Computed values

crystal & symmetry & system & method & remark & result & expt. \\
\hline
vanadium monoxide (VO) & #12 & - & r2SCAN meta-GGA & - & formation enthalpy -2.2 eV atom⁻¹ & VO (Fm-3m): formation enthalpy = -100 kcal/mol (298 K) \\
ν-dysprosium borate & - & - & r2SCAN meta-GGA & - & V/N 11 Å^3/atom & - \\
Y5Ru2 & #15 & - & r2SCAN meta-GGA & - & elastic shear modulus 27 GPa; E-modulus 70 GPa & - \\
HoTa3O9 & #11 & interstitial H & the study of a defect in HSE06 (with r2SCAN's lattice and size correction) & 4f levels left out & acceptor transition level of the defect above the valence band maximum (HSE06) 4.50 eV; HSE06-calculated depth ΔE of the deepest defect level from the closer of Ec and Ev 0.45 eV; depth of the hydrogen interstitial donor level below the conduction band edge, from HSE06 0.45 eV; HSE06 formation energy of H_i⁺ at the VBM (H2 gas reference) -3.27 eV & - \\
rock-salt protactinium nitride & - & - & r2SCAN meta-GGA & - & formation enthalpy -1.8 eV atom⁻¹ & - \\
KNdCdTe3 & Cmcm & - & HSE06+D3 & - & V/N 33 Å^3/atom & - \\
wolframite indium tantalate & #13 & (010)-oriented surface & r2SCAN+rVV10 & - & depth of the conduction band minimum below the vacuum level in semilocal DFT 3.04 eV; semi-local DFT ionization potential (IP) 7.31 eV & - \\
RbTb2Ag3Te5 & #63 & - & HSE06 hybrid DFT & 4f levels left out & computed minimum vertical gap between the valence and conduction bands 1.70 eV; computed fundamental gap including spin–orbit effects 1.36 eV & - \\
SrGaAsO & #63 & - & G0W0 from r2SCAN & - & quasi-particle gap from single-shot GW 1.52 eV & - \\
Tm2AlTe & #63 & - & r2SCAN meta-GGA & 4f moments left out & total magnetic moment per atom 0.0 μB/atom & - \\
Gd7Ni8SbO16 & C2/m & - & HSE06 hybrid DFT & - & formation enthalpy -2.3 eV atom⁻¹ & - \\
A15 Mo3Al & - & - & r2SCAN meta-GGA & - & V/N 15 Å^3/atom & - \\
CrHf14ZrO32 & #1 & - & HSE06 hybrid DFT & - & computed energy band gap 2.8 eV & - \\
A15 V3As & Pm-3n & face: (2 1 1), rich: As & r2SCAN meta-GGA & - & surface energy of the most stable (211) termination in the As-rich limit 1.25 J/m2; work function of the most stable (211) termination in the As-rich limit 4.95 eV & - \\
Ba3SrLa8F32 & #8 & no spin & PBE0 & - & V/N 16 Å^3/atom & - \\
SrGaSbO5 & #2 & no spin & r2SCAN meta-GGA & - & volumetric mass density 5.57 g/cm^3; E_coh 4.91 eV atom⁻¹ & - \\
Mg2Mn3O8 & P63mc & (10-12) surface & r2SCAN meta-GGA & may be polar & surface energy γ 1.4 J/m2 & - \\
Na2SrI4 & #65 & - & HSE06 hybrid DFT & - & computed energy band gap 4.7 eV & - \\
Y3Fe2Ga3O12 garnet & - & - & r2SCAN meta-GGA & - & total magnetic moment per atom 0.0 μB/atom & - \\
IrZn15 & #187 & interstitial S & r2SCAN meta-GGA & for that concentration alone, with the framework broken & binding energy of a single interstitial S atom -0.59 eV & - \\
fergusonite erbium niobate & - & - & TASK & 4f levels left out & computed Eg^dir − Eg (TASK) 0.21 eV & - \\
Ni3Pt4 & #146 & (11-20)-oriented surface & DFT (PBEsol) & - & surface energy γ 2.2 J/m2 & - \\
CrTa2S6 & C2/m & - & r2SCAN+rVV10 & - & interlayer sliding barrier 2.38 meV Å⁻²; energy barrier for interlayer sliding at the more resistant gap if two exist 2.38 meV Å⁻² & - \\
NdVO3 & #11 & - & r2SCAN+U & - & formation enthalpy -3.2 eV atom⁻¹ & - \\
chalcopyrite InGaSb2 & - & - & r2SCAN meta-GGA & - & bulk modulus K 48 GPa & - \\
Pd4SnSb & #62 & (001)-oriented surface & r2SCAN meta-GGA & - & vacuum work function 4.6 eV & - \\
Ba8AuBi5 & #82 & - & r2SCAN+rVV10 & - & bulk modulus K 27 GPa & - \\
Dy2(CN2)NCl & #65 & - & HSE06 hybrid DFT & 4f levels left out & computed minimum vertical gap between the valence and conduction bands 3.73 eV & - \\
Ga3SiCN3 & #156 & - & HSE06 hybrid DFT & - & computed minimum vertical gap between the valence and conduction bands 3.48 eV; computed fundamental gap including spin–orbit effects 3.47 eV & - \\
Lu2CoGa3 & #164 & (01-11)-oriented surface & r2SCAN meta-GGA & - & vacuum work function 3.6 eV & - \\
Ga2GeSe & #122 & - & r2SCAN meta-GGA & - & formation enthalpy -0.4 eV atom⁻¹ & - \\
VFeAs2 & P21/m & - & r2SCAN meta-GGA & - & volumetric mass density 6.99 g/cm^3; ΔE vs. competing phases 35 meV per atom; E_coh 4.12 eV atom⁻¹; DOS at EF 0.49 per eV per atom & - \\